Calculated properties

1. Ag (single atom) / pristine free-standing graphene: HSE06+rVV10 on r2SCAN+rVV10 geometries (remark: not checked against measurements) through-sheet diffusion barrier from where the atom lands 12.07 eV
2. monoclinic hafnium oxide, Os_{Hf}, net spin 1 μB at charge -3 and 0 μB at charge -4, in a metastable form at charge -3: r2SCAN + one-dimensional multiphonon theory with HSE06 coupling (remark: one charge is never the lowest (negative U); the repulsion is overstated; such values missed their lab check badly, and real capture can be far faster) electron capture cross-section σ_n at 300 K via direct multiphonon emission, defect charge q = -3 before capture 1.5e-20 cm²
3. amorphous InGaZnO4 quenched at 3 K/ps, O atom (bonded to 3 Ga and 1 Zn; 2.73 Å from the defect) at interstitial H (charge -1; as H on metal; nearest metals Zn at 1.6 Å, Zn at 1.9 Å, In at 2.5 Å, Zn at 2.7 Å and In at 2.8 Å): HSE06 on r2SCAN geometries (remark: such values missed their lab check; a learned potential made the glass; usually not the lowest form at this charge; includes a lasting rearrangement of the glass) ¹⁷O C_Q -2.82 MHz
4. SiPh(OMe)3 adsorbed on TiN(111), with a full layer of O in the places of the next N, and H on one O in three, coverage 0.62 per nm², intact: r2SCAN+rVV10 (remark: an idealized termination) slab deformation energy 0.12 eV, molecular deformation energy on adsorption 0.10 eV, interaction energy between the distorted adsorbate and distorted surface -1.63 eV, nonlocal vdW term of the adsorption energy -0.75 eV
5. F solute at the Σ5(210)[001] STGB in bcc Mo, most stable interstitial site, one solute atom per 0.89 nm²: DFT-r2SCAN (remark: this method missed its lab check) impurity segregation energy with respect to the substitutional position in bulk Mo (negative = attractive) -2.67 eV
6. germanium-I, Os_{Ge}, net spin 0 μB at charge 0 and 1 μB at charge -1: HISS + one-dimensional multiphonon theory with HSE06 coupling (remark: from an extrapolated curve; such values missed their lab check badly, and real capture can be far faster) electron capture cross-section σ_n at 300 K via direct multiphonon emission, defect charge q = 0 before capture 1.7e-14 cm²
7. 2nd Si-N scission intermediate (Si nitride model cluster: Si(NHSiH3)F2-NHSiH3, etching species: HF2⁻, solvent: water), 3 further explicit waters, etchant at 1 mol/L, associative path; at this point: adduct: ωB97M-V/SMD//B3LYP-D4 Si-N WBO (bond to leaving group) 0.80, central Si atomic charge (IAO) 1.94 e, net atomic charge of the leaving N from IAO population analysis -1.18 e
8. Si_3≡C• defect near the interface of SiO2 on the polar faces of 4H-SiC, 0.8 Å into the 4H-SiC from interface 2, the C face, (000-1), of 4H-SiC against SiO2, total charge 0, reaction: C• + H2O → C-OH + H: LC-ωPBE + transition-state theory with a kT/h prefactor (remark: one path at one site in one model; not checked against measurements) base-10 logarithm of the zero-point-corrected forward rate in s⁻¹ at 125 °C -17.5, base-10 logarithm of the zero-point-corrected forward rate in s⁻¹ at 400 °C -4.9, log10 of the backward rate constant in s⁻¹, including ZPE correction, at 125 °C -1.5, log10 of the backward rate constant in s⁻¹, including ZPE correction, at 400 °C 4.6
9. a-In–Ga–Zn–O with cation ratio In:Ga:Zn = 3:1:1, 13 O atoms (those within 4 Å of the defect) at interstitial H (charge -1; as H on metal; nearest metals In at 1.9 Å, In at 2.1 Å, In at 2.9 Å, In at 3.2 Å and In at 3.7 Å): DFT-r2SCAN (remark: not checked against measurements; a learned potential made the glass; usually not the lowest form at this charge; includes a lasting rearrangement of the glass; without the cell's charged background, about 0.2 eV higher per unit of positive charge) initial-state contribution to the mean oxygen 1s binding-energy shift from the same atoms in the absence of the defect -0.15 eV
10. gas-phase reaction GaMe2(iBu) → GaHMe2 + Me2C=CH2: ωB97M(2)//PBE0-D3(BJ) (remark: the same calculation in ωB97M-V missed its lab check) ΔH‡ (298 K), one step 126.1 kJ/mol
11. amorphous SiO2 with 4.1 OH per nm², tricarbonyl(trimethylenemethane)ruthenium adsorbed on a full inhibitor layer of butyl(dimethylamino)dimethylsilane (bound by SiMe2(nBu)(NMe2) + H* → SiC6H15* + C2H7N; 2.1 per nm²), less one molecule per cell,, 1.45 nm² cell: transition-state theory on ωB97M-V//r2SCAN+rVV10 (remark: not checked against measurements; one patch of a glass that a learned potential made; the slab has a lower form; with estimated vibrations) Arrhenius activation energy of molecular desorption at 250 °C 0.62 eV, decadic logarithm of the molecular desorption rate constant in s⁻¹ at 150 °C 10.1, decadic logarithm of the molecular desorption rate constant in s⁻¹ at 250 °C 11.5, decadic logarithm of the molecular desorption rate constant in s⁻¹ at 350 °C 12.5
12. bare AlN(10-10), C atom (bonded to 3 H and C) of intact adsorbed EtOH, coverage 1.08 per nm²: r2SCAN+rVV10 (remark: at best metastable, as a reacted form is lower) d_min(C–H) 1.09 Å, longest C–H bond length 1.10 Å, bond distance R(C–C) 1.51 Å, height along the surface normal, measured from the adsorbate-free slab's topmost heavy atom 2.9 Å
13. transition state of the gas-phase reaction Hf(CH3)2Cp2 + SiH(NH2)3 → HfH(CH3)Cp2 + Si(CH3)(NH2)3, singlet path; second reactant: a molecular model of a hydride on nitride; surface modeled: silicon nitride: ωB97X-D3(BJ) imaginary frequency ν‡ (absolute value) 66 cm⁻¹, d(Hf–Si) of the additional bond between the reactants 3.28 Å, Mayer bond order of the extra hafnium–silicon bond connecting the two reactant fragments 0.24, total Hirshfeld charge of the reactant 1 fragment 0.19 e
14. Si3N4 in P63/m, (0001) surface, β-Si3N4-type structure, 17.4 Å slab, relaxed in the 1×1 cell, cut between atomic planes 1.45 Å apart, with Si and N outermost on both sides, on one of the slab's two faces, for the N atom 0.46 Å below the outermost atom: DFT-r2SCAN (remark: may depend on the slab's thickness) out-of-plane displacement Δz from the bulk site (positive outward) 0.03 Å, in-plane displacement from the bulk position 0.81 Å, q_Bader -2.23 e, closest N-Si contact 1.744 Å
15. bare (111)-oriented iridium surface, surface Ir atom (bonded to H and 9 Ir, and to Si of the adsorbate; 0.1 Å above the adsorbate-free surface's top heavy atom; one of 3 alike) beside reacted SiH3(NiPr2) (split into C6H14NSi (on Ir) and 3 × H (on Ir)), coverage 0.98 per nm²: r2SCAN on r2SCAN+rVV10 geometries (remark: other products may be lower) ground-state Bader charge of Ir -0.47 e, q_Bader(Ir) with the core hole (hole charge included) -0.56 e, spread of initial-state Ir 4f7/2 binding-energy shifts over like sites (maximum minus minimum) 0.20 eV
16. ligand-exchange equilibrium [Ga(H2O)6]³⁺ + HPO4²⁻ ⇄ [Ga(H2PO4)(OH)(H2O)4]⁺ + H2O in aqueous medium, ligand, in any protonation state: phosphate: DLPNO-CCSD(T)/CBS//B3LYP-D4 plus ωB97M-V/SMD solvation with no outer waters (remark: the same calculation in ωB97M-V/SMD missed its lab check; the method's mean absolute error on like measurements is 9.5 log units) log10 of the complex formation constant at 25 °C 26.5
17. Ti–La pair (neutral atoms, isolated), lowest electronic state found, spin-unrestricted: scalar-relativistic CCSD(T) (remark: less sure, as one determinant describes the pair poorly; unlike r2SCAN's) N_α − N_β at R = 2.2 Å 1
18. TiAlN2 (titanium aluminum nitride) in I4_1/amd, H_{i}, another low site, H next to 1 N, 1.00 Å from the nearest ideal N site: DFT-r2SCAN closest H-N contact 1.05 Å
19. dissociative electron capture by gaseous WF5Cl to give WF5⁻ and atomic chlorine: CCSD(T)//ωB97X-D3(BJ) (remark: not checked against measurements; some of this molecule's thresholds have a large triples correction) thermodynamic threshold energy at 0 K 0.82 eV
20. amorphous In-Ga-Zn oxide (In:Ga:Zn = 2:1:1), Ga atom (bonded to 5 O; 3.26 Å from the defect) at interstitial H (charge -1; as a hydroxyl; nearest metals In at 2.5 Å, In at 2.7 Å, Zn at 2.8 Å, Zn at 2.8 Å and In at 2.9 Å): LAK on r2SCAN geometries (remark: such values missed their lab check; a learned potential made the glass; the structure isn't a minimum in HSE06; metals trap two of the electrons, and in HSE06 such forms are almost never as stable as charge +1; includes a lasting rearrangement of the glass) ⁷¹Ga QCC (C_Q) 15.2 MHz
21. Ru (0001), bare, reaction MoOF4 → MoOF3* + F*, 1.01 nm² cell, gas at 10 Pa: transition-state theory on rev-vdW-DF2//r2SCAN+rVV10 (remark: this method missed its lab check on sticking probabilities; a higher saddle may lie on the way) base-10 logarithm of the reverse rate coefficient in s⁻¹ at 250 °C 9.0
22. bare Si(001)-(2×1) surface, biaxial strain −1.5%, reaction SiH2Cl2(g) → SiH2Cl* + Cl* (dissociative adsorption; the two halves go to the two atoms of one dimer) at whichever two nearby dimer atoms give the lowest path (bare Si and bare Si), 2.29 nm² cell: transition-state theory on HSE06-D3(BJ)//r2SCAN+rVV10 (remark: r2SCAN+rVV10 missed its lab check on barriers) log10[k(800 °C)/s⁻¹], starting from the adsorbed state 11.5, log10[k(1000 °C)/s⁻¹], starting from the adsorbed state 11.6
23. reaction Rh(acac)3* + H* → Rh(acac)2* + Hacac* on Si-terminated MnP-type RhSi(011) (axes b < a < c), Hacac: acetylacetone (enol), acac: acetylacetonate: r2SCAN+rVV10//rev-vdW-DF2 (remark: the same calculation in rev-vdW-DF2 missed its lab check; the path may rise further; only an estimate, as no saddle converged) ΔE‡ from the separately adsorbed reactants 0.95 eV
24. substitutional Zr on the Mo site next to Te vacancy in freestanding 2H-MoTe2 monolayer: r2SCAN+rVV10 (remark: such values missed their lab check) (0/1+) donor level above the valence band -0.01 eV, (0/1+) donor level below the conduction band 1.19 eV, (+1/0) transition level referenced to vacuum -5.09 eV, (1-/0) acceptor level above the valence band 0.40 eV, (1-/0) acceptor level below the conduction band 0.77 eV, (0/-1) transition level referenced to vacuum -4.68 eV